First-principles data

When BuOH adsorbed on bare Mo(110) (molecular adsorption, coverage 0.89 nm⁻²) is calculated with vdW-DF2, the shortest O-Mo bond length between adsorbate and surface is 2.34 Å.

When Hf(OtBu)4 adsorbed on bare β-Mo2N(001) (molecular adsorption, coverage 0.69 nm⁻²) is calculated with r2SCAN+rVV10 (remark: the surface is metastable, as it has a lower form), the shortest O-Mo bond length between adsorbate and surface is 2.19 Å, the largest change in Hf-O bond length on adsorption is 0.178 Å, the largest change in C-O bond length on adsorption is 0.021 Å and the largest change in C-H bond length on adsorption is 0.018 Å.